First-principles data

At the RPBE on rescaled r2SCAN geometries level, a free-standing 0.87 nm thick (111) film of TiSi2 in Fddd (with a the shortest axis and c the longest, 14 atomic layers, both faces Si-terminated and cut 0.28 Å above the next Si layer, with 4.4 N atoms/nm² adsorbed in an ordered layer on the top face, 300 K, current along [1-10]) (remark: not checked against measurements) shows a ballistic conductance per unit width G/W of 4.71 G₀/nm, a conductance per unit cross-section in the ballistic limit of 0.416 ×10¹⁵ S/m², a ballistic conductance per area normalized to the bulk value of 0.678 and a relative conductivity σ/σ_bulk (constant-τ approximation, same τ for both) of 0.321.
According to RPBE on rescaled r2SCAN geometries, a freestanding 3.03-nm-thick (111)-oriented thin film of AlOs in Pm-3m, No. 221 (35 atomic layers thick, Al-terminated top and bottom, current in the [10-1] direction at 300 K) (remark: not checked against measurements) has a ballistic conductance per unit width for a Fermi level shift of -0.2 eV of 35.9 G₀/nm, a ballistic conductance per unit width for a Fermi level shift of -0.1 eV of 36.6 G₀/nm, a ballistic conductance per unit width for a Fermi level shift of +0.1 eV of 30.8 G₀/nm and a ballistic conductance per unit width for a Fermi level shift of +0.2 eV of 29.5 G₀/nm.
According to r²SCAN, a freestanding 0.52-nm-thick (0001)-oriented thin film of Al3Pt2 in P-3m1, No. 164 (5 atomic planes, Al termination top and bottom, bulk-truncated d12(Al–Pt) = 0.97 Å, 300 K, I ∥ [1-100]) (remark: not checked against measurements) has a ballistic conductance per unit width for a Fermi level shift of -0.2 eV of 4.16 G₀/nm, a ballistic conductance per unit width for a Fermi level shift of -0.1 eV of 4.94 G₀/nm, a ballistic conductance per unit width for a Fermi level shift of +0.1 eV of 3.30 G₀/nm and a ballistic conductance per unit width for a Fermi level shift of +0.2 eV of 2.65 G₀/nm.
According to RPBE on rescaled r2SCAN geometries, a freestanding 0.76-nm-thick (111)-oriented thin film of cobalt monosilicide in P2_13, No. 198 (asymmetric 12-layer slab, Co-terminated top cut 0.71 Å above the underlying Si layer, ordered Cl adlayer of 3 atoms nm⁻² on top, 300 K, transport direction [10-1]) (remark: not checked against measurements; functionals differ widely on its moments) has a ballistic conductance per unit width G/W of 2.47 G₀/nm, a conductance per unit cross-section in the ballistic limit of 0.248 ×10¹⁵ S/m², a ballistic conductance per area normalized to the bulk value of 3.29, a relative conductivity σ/σ_bulk (constant-τ approximation, same τ for both) of 2.62, a ratio of majority-spin to total ballistic conductance of 55 % and a fraction of the adsorbate-free film's ballistic conductance along the same lattice direction of 0.926.